First-principles data

compound	system	functional	remark	minimum bond distance r_min(Si–F) [angstrom]	largest bond length d(Si–F) [angstrom]	d(Si–O_surf) [angstrom]	height along the surface normal, measured from the adsorbate-free slab's topmost heavy atom [angstrom]
bare m-ZrO2(-111) surface	Si atom (in F3Si; bonded to 3 F, and to O of the surface) of reacted SiF4 (split into F3Si (on O and Zr) and F (on Zr)), adsorption density 0.75 nm⁻²	r2SCAN+rVV10	other products may be lower	1.56	1.61	1.59	1.4